{"formula": "silicon", "case": "substitutional tellurium impurity adjacent to a substitutional tellurium impurity (Te_Si–Te_Si), charge +1, spin 1/2, about C3v symmetry, nucleus: Te with 3 Si at 2.57 Å, part of the defect, 4.18 Å from the atom with the most spin", "xc": "DD-PBE0 on HSE06 geometries", "remark": "probably depends on the cell's size; the isotropic part lacks core polarization", "isotropic ¹²⁵Te hyperfine coupling a [MHz]": -216, "anisotropic ¹²⁵Te hyperfine constant b (A∥ = a + 2b) [MHz]": -8.46}